Formula, Space group, System, Method, Volume [Å³/atom]
In2Al5 intermetallic, No. 166, uniaxial strain ε = -1.2% along [11-20], PBE, 19.9